First-principles data

crystal & system & theory & remark & result \\
\hline
4H-SiC & defect pair of a substitutional F impurity at the C site and a F interstitial defect, 4H polytype, charge +1, spin 1/2, on the quasi-cubic site of C, about C1 symmetry, nucleus: Si with 1 F at 1.80 Å and 3 C at 1.83 to 1.85 Å, 3.63 Å from the atom with the most spin & r2SCAN on HSE06 geometries & probably depends on the cell's size & site spin magnetisation (Voronoi-cell integration) 0.130 electrons \\
clean W(110) & reaction [C8H19O3P]* + Mo(CO)6 → [C8H19O3P]Mo(CO)5* + CO at a full inhibitor layer of octylphosphonic acid (bound by OctPO3H2 → PC8H18O3* + ½ H2; 5.4 per nm²), supercell area 1.48 nm², p$_{gas}$ = 10 Pa & transition-state theory on rev-vdW-DF2//r2SCAN+rVV10 & not checked against measurements; from a constrained structure, not a true saddle; the final products' energy is unknown; with estimated vibrations & log10 of the net rate per site in s⁻¹ at 150 °C, for this reaction in the absence of competing ones -83.9; log10 of the net rate per site in s⁻¹ at 250 °C, for this reaction in the absence of competing ones -68.3; log10 of the net rate per site in s⁻¹ at 350 °C, for this reaction in the absence of competing ones -57.7 \\
Mo(cyclo[CCHCHCHCHCH]) adsorbed on Si-terminated tetragonal MoSi2(112) & - & r2SCAN+rVV10//rev-vdW-DF2 & the same calculation in rev-vdW-DF2 missed its lab check & ΔE$_{f}$ (vs. Mo(s), CH$_{4}$(g), H$_{2}$(g)) 5.50 eV \\
α-quartz SiO2(0001) with 9.7 F per nm² & surface O atom (bonded to 2 Si; 1.8 Å below the surface's top heavy atom; one of 7 alike) & PBEsol ΔSCF on r2SCAN+rVV10 geometries & its lab check passed, but had no case like this & O 1s ionization potential (IP, relative to vacuum, aligned to one experimental line) 539.22 eV; O 1s binding energy shift relative to the substrate peak 0.29 eV \\
amorphous In-Ga mixed oxide with a molar In-to-Ga ratio of 1:5 & O atom (bonded to 3 Ga at 1.81 to 1.97 Å), melt-quench model no. 1, without defects & r2SCAN with semicore states & such values missed their lab check; a learned potential made the glass & NQCC C_Q for ¹⁷O 5.42 MHz \\
clean GaAs(110) & Ga atom (in C2H6Ga; bonded to 2 C, and to As of the surface) of reacted GaMe3 (split into C2H6Ga (on As) and CH3 (on Ga)), surface coverage 0.74 nm⁻² & r2SCAN on r2SCAN+rVV10 geometries & other products may be lower & ground-state q$_{Bader}$(Ga) 1.09 e; q$_{Bader}$(Ga) with the core hole (hole charge included) 1.16 e; Bader electrons gained by the adsorbate upon core-hole creation (overestimates the charge transfer) 0.56 \\
clean Mo(110) & surface Mo atom (bonded to H and 10 Mo, and to C of the adsorbate; level with the adsorbate-free surface's top heavy atom) beside reacted thiophene (rearranged), surface coverage 0.89 nm⁻² & r2SCAN ΔSCF on r2SCAN+rVV10 geometries & its lab check passed, but had no case like this; other products may be lower & Mo 3d5/2 core-level binding energy relative to E$_{F}$ (calibrated against one experimental peak) 227.86 eV; Mo 3d5/2 binding energy shift relative to the substrate peak -0.04 eV; initial-state contribution to the Mo 3d5/2 core-level shift relative to the substrate peak 0.05 eV; final-state contribution to the Mo 3d5/2 core-level shift relative to the substrate peak -0.09 eV \\
monoclinic (P21/c) Hf0.5Zr0.5O2 with La on 12.5% of the cation sites and W on 6.25% of the cation sites & stress-free, one quasi-random Hf13Zr13La4W2O64 cell & r2SCAN+rVV10 & the monoclinic phase is strongly distorted & effective coordination number of La 6.8; mean bond length of lanthanum atoms 2.399 angstrom; effective coordination number of Hf 6.1; mean bond length of hafnium atoms 2.106 angstrom; effective coordination number of Zr 6.1; mean bond length of zirconium atoms 2.129 angstrom \\